First-principles data

Crystal	Symmetry	Case	lab value	Method	Result
Ga$_3$Ru$_2$	I4/mmm	spin-unpolarized	-	r²SCAN	crystal density 9.91 g/cm^3; cohesive energy E$_c$ 4.57 eV atom⁻¹; density of states at the Fermi level 0.376 per eV per atom
anti-Ruddlesden-Popper Ba$_4$Sb$_2$O	I4/mmm	-	-	r2SCAN+rVV10	crystal density 5.35 g/cm^3; energy above the lowest-energy combination of other phases -62 meV/atom; cohesive energy E$_c$ 4.29 eV atom⁻¹
CeCoCu	Pnma	-	-	r²SCAN	crystal density 8.50 g/cm^3; cohesive energy E$_c$ 4.33 eV atom⁻¹; density of states at the Fermi level 0.75 per eV per atom
CrSiO3	Pmma, orthorhombic	-	-	r2SCAN+U	crystal density 3.43 g/cm^3
Cs2Na3ScTe4	C222	-	-	r2SCAN+rVV10	crystal density 3.87 g/cm^3; energy above the lowest-energy combination of other phases 25 meV/atom; cohesive energy E$_c$ 3.20 eV atom⁻¹
cobalt chloride	Pa$\bar{3}$	-	CoCl2 (R-3m): cohesive energy 3.47 eV per atom; CoCl2 (hexagonal, R-3m): density 3.36 g/cm³ (298 K)	r2SCAN+rVV10	crystal density 3.95 g/cm^3; energy above the lowest-energy combination of other phases 144 meV/atom; cohesive energy E$_c$ 3.47 eV atom⁻¹
CsCl-type NH$_4$I	-	-	NH4I (β, NaCl type, Fm-3m): density 2.513 g/cm³ (293 K)	r²SCAN	crystal density 2.98 g/cm^3; energy above the lowest-energy combination of other phases -86 meV/atom; cohesive energy E$_c$ 3.04 eV atom⁻¹
zinc-blende MnSe	F-43m	-	MnSe (Fm-3m): density 5.45 g/cm³; MnSe (α, Fm-3m): cohesive energy 697.5 kJ/mol (298 K, mass spectrometry)	r²SCAN	crystal density 4.46 g/cm^3; energy above the lowest-energy combination of other phases -204 meV/atom; cohesive energy E$_c$ 3.82 eV atom⁻¹
sodium triniobate	Pccm	-	-	r²SCAN	crystal density 5.48 g/cm^3; energy above the lowest-energy combination of other phases 121 meV/atom; cohesive energy E$_c$ 6.32 eV atom⁻¹
CrIn$_3$Te$_5$	P3m1	-	-	r2SCAN+rVV10	crystal density 5.77 g/cm^3; energy above the lowest-energy combination of other phases 28 meV/atom; cohesive energy E$_c$ 3.10 eV atom⁻¹
Gd2CSe	R-3m	-	-	r²SCAN	crystal density 8.04 g/cm^3; cohesive energy E$_c$ 5.85 eV atom⁻¹; density of states at the Fermi level 0.02 per eV per atom
half-Heusler lithium zinc antimonide	-	-	LiZnSb (GaGeLi type, P63mc): density 5.222 g/cm³	r2SCAN+rVV10	crystal density 5.35 g/cm^3; energy above the lowest-energy combination of other phases -54 meV/atom; cohesive energy E$_c$ 2.47 eV atom⁻¹
MoCrLaO$_6$	C2/c	-	-	r2SCAN+U	crystal density 5.57 g/cm^3
ZrNi$_2$Si	P6$_3$/mmc	-	-	r2SCAN+rVV10	crystal density 7.21 g/cm^3; energy above the lowest-energy combination of other phases 47 meV/atom; cohesive energy E$_c$ 5.92 eV atom⁻¹; density of states at the Fermi level 0.63 per eV per atom
Ir$_2$Lu$_7$Se$_2$	Imm2	-	-	GGA-PBE	crystal density 11.31 g/cm^3; energy above the lowest-energy combination of other phases -43 meV/atom; cohesive energy E$_c$ 5.50 eV atom⁻¹; density of states at the Fermi level 0.49 per eV per atom
Os$_2$WB	Pnma	-	-	GGA-PBE	crystal density 18.90 g/cm^3; energy above the lowest-energy combination of other phases 88 meV/atom; cohesive energy E$_c$ 7.96 eV atom⁻¹; density of states at the Fermi level 0.59 per eV per atom